| Formula | Space group | Case | Method | Remark | Result |
|---|---|---|---|---|---|
| a-In-Zn-O (cation ratio In:Zn = 2:1) | - | O atom (bonded to 2 In and 1 Zn; 3.43 Å from the defect) at an O vacancy holding one H (charge -1; as H on metal; the missing O was bonded to 3 In and 1 Zn; nearest metals In at 1.8 Å, In at 2.3 Å, Zn at 2.7 Å, In at 3.7 Å and In at 3.8 Å) | LAK on r2SCAN geometries | such values missed their lab check; a learned potential made the glass; it may ionize in a larger cell; metals trap two of the electrons, and in HSE06 such forms are almost never as stable as charge +1 | oxygen-17 quadrupolar coupling C_Q 4.56 MHz |
| amorphous indium gallium zinc oxide with an atomic ratio of In:Ga:Zn = 4:1:1 | - | O atom (bonded to 3 In at 2.08 to 2.13 Å), defect-free, quenched sample 7 | r2SCAN with semicore states | such values missed their lab check; a learned potential made the glass | oxygen-17 quadrupolar coupling C_Q 5.86 MHz |
| InP | No. 216 | Cd substituting for In at the In core of a 30° Shockley partial, Burgers vector 1/6⟨112⟩, line along ⟨110⟩, glide plane (111), core structure: glide set, with its core atoms paired along the line, one defect per 16.7 Å of line | r2SCAN | - | dNN(Cd) at the dislocation core, q = +1 2.47 Å; net atomic charge of Cd at the dislocation core from Löwdin population analysis, charge state +1 1.23 e; distance from the dislocation core center to the most stable site, q = +1 0.8 Å; excess Voronoi cell volume in the defect-free core at its preferred segregation site (charge state +1) 4.2 % |
| Cu_6 cluster on H-terminated 4H-SiC(0001) (one H per top-layer Si atom) | - | lowest form found, unreacted with the surface | PBEsol | the same calculation in r2SCAN+rVV10 missed its lab check; rests on an intact structure that is metastable against reacting with the surface | −E_form per atom of the adsorbed cluster, relative to isolated adatoms (positive = stable) 1.25 eV |
| β-Si3N4(0001) with 6.0 NH2 and 6.0 NH per nm² | - | reaction N-SiH2(NHtBu)* + NH2 → N-SiH2(NH2)* + NHtBu (ligand's substitution by a radical; following N-H* + SiH2(NHtBu)2 → N-SiH2(NHtBu)* + tBuNH2; the grafted Si is bonded to one NH of the surface), 1.50 nm² cell | r2SCAN+rVV10 | - | zero-point-energy correction to the energy barrier from the initial state of the path 0.01 eV; zero-point correction to ETS, with the separated reactants as the zero of energy 0.11 eV; ZPE contribution to the overall reaction energy, with reactants and products both at infinite separation 0.10 eV |
| the aqueous oxidation of the Ga-N bond of GaCl2(H2O)-NH2 (a cluster model of GaN) by Br2 | - | 3 further explicit waters, etchant at 1 mol/L, multistep oxidation | ωB97M-V/C-PCM//B3LYP-D4 | this method missed its lab check; the vibrations don't confirm a saddle; includes the metal's uptake of water; the metal may hold too few waters | G(TS2) − G(separated reactants) for the Br–Br bond-breaking step at 25 °C 48.3 kJ mol⁻¹; fourth transition-state free energy with respect to infinitely separated reactants (gallium–nitrogen bond cleavage, 25 °C) 32.9 kJ mol⁻¹ |
| amorphous indium gallium zinc oxide with an atomic ratio of In:Ga:Zn = 1:3:2 | - | O atom (bonded to 3 Ga and 1 Zn; to 2 Ga and 1 Zn without the defect; 2.45 Å from the defect) at interstitial H (charge -1; as H on metal; nearest metals Ga at 1.8 Å, Zn at 1.8 Å, Zn at 2.8 Å, In at 2.9 Å and Ga at 3.1 Å) | r2SCAN | not checked against measurements; a learned potential made the glass; usually not the lowest form at this charge; without the cell's charged background, about 0.2 eV higher per unit of positive charge; with the core hole its sign may differ | initial-state contribution to the O 1s binding energy shift from the average over O atoms in the defect-free film 0.24 eV; initial-state chemical shift of the O 1s XPS binding energy from the same atom's defect-free value -0.21 eV |
| InGaZnO₄ (amorphous, low density, 5.24 g/cm³) | - | O atom (bonded to 2 In and 1 Ga; 3.05 Å from the defect) at an O vacancy with one H 2.3 Å away (charge +1; as H on metal; the missing O was bonded to 1 In, 1 Ga and 1 Zn; the metals nearest to the vacant site are In at 2.1 Å, Zn at 2.4 Å, Ga at 3.3 Å, In at 3.5 Å and Zn at 3.7 Å) | HSE06 on r2SCAN geometries | such values missed their lab check; a learned potential made the glass; includes a lasting rearrangement of the glass | oxygen-17 quadrupolar coupling C_Q 5.57 MHz |
| dissociation of adsorbed CH₃N(CH₂)CH₃ into adsorbed CH₃N(CH)CH₃ and H on the Al/Ru-terminated RuAl(110) surface | - | - | rev-vdW-DF2 | - | C–H distance in the transition state, breaking bond 1.54 Å; magnitude of the TS imaginary frequency with the slab atoms held fixed 819 cm^-1; net adsorbate charge at the transition state from Bader analysis -0.40 e; ΔE_ZPE‡ for the forward reaction -0.13 eV |
| adsorbate-free α-Al₂O₃(0001) | - | ordered monolayer of the carboxylic acid C12H25NO2 (R-COOH → RCOO* + H*, R = 11-aminoundecyl, H* on a surface anion) | rev-vdW-DF2 | not checked against measurements; a small difference, which magnifies errors | reaction energy per additional molecule as coverage goes from 2.56 to 3.41 nm⁻² (negative if favourable) -3.8 eV; reaction energy per additional molecule as coverage goes from 3.41 to 5.11 nm⁻² (negative if favourable) -2.7 eV |
| AlN | No. 216 | Zn substituting for Al at an intrinsic stacking fault (ISF) on (111), charge -1, relative to its site in the bulk on the polar fault's lower-energy side | PBEsol on rescaled r2SCAN geometries (VASP) | not checked against measurements; uncertain by about 0.02 eV from the potential step across the fault | site energy ΔE in a hexagonal (h) stacking environment, 0.3 Å from the centre of the planar defect towards the cation-terminated face 0.379 eV; segregation energy E_seg (negative if favourable) in locally hexagonal stacking, 2.2 Å from the fault centre on the anion-face side 0.094 eV; relative energy of the site in a cubic-stacked layer 4.7 Å from the fault centre towards the anion-terminated face -0.003 eV |
| surface reaction SiH₃CH₃_ad → SiH₂CH₃_ad + H_ad on Si-terminated NbSi₂(101̄2) in the presence of 16.3 coadsorbed F per nm² | - | 1.53 nm² cell | RPBE//rev-vdW-DF2 | the layer has a lower arrangement that the search missed; the surface itself rearranges; the layer rearranges into a higher form than its reference, and a lower one may exist; may include a further rebuilding of the surface; it binds differently on the clean surface | transition-state destabilization relative to the clean surface, both energies referenced to the gas (positive = less stable) 2.43 eV |